Simulation summary

1. Cs2MnSnBr6 (Fm-3m): hybrid DFT (HSE06) calculated least direct gap 2.81 eV, calculated band gap with spin-orbit coupling 2.68 eV
2. La2AuAl2 (#12): DFT (r2SCAN) colour CIELAB (L*) 79, colour CIELAB (a*) 1, colour CIELAB (b*) 0.00, colour CIELAB (C*) 1
3. La2YScBi4 (#10): r2SCAN+rVV10 interband ε2 (3 eV) 13, interband ε2 (5 eV) 9.1
4. Mo2NiPt8 (C2/m): DFT (r2SCAN) site moments (Mo) -0.04 μB, site moments (Ni) 0.95 μB
5. Ti2Fe4Al3 (P-3m1): r2SCAN+SOC magnetic anisotropy constant -0.20 MJ/m³, magnetic anisotropy energy -0.036 meV per magnetic atom, spin magnetisation 0.10 T
6. Nb9PdAs7 (#174): DFT (r2SCAN) unscreened plasma energy of free electrons 1.53 eV, least unscreened plasma energy over polarisations 1.16 eV, lowest plasmon 20.66 eV, sunlight absorbed by an opaque piece 44 %, daylight through a 10 nm film 24 %, width of hyperbolic range 0.00 eV
7. Zr3InB (#221): DFT (r2SCAN) formation energy -0.51 eV/atom
8. TaReSi (#46): DFT (r2SCAN) mean Bader charge (Ta) 1.33 e, mean Bader charge (Re) -0.82 e, mean Bader charge (Si) -0.51 e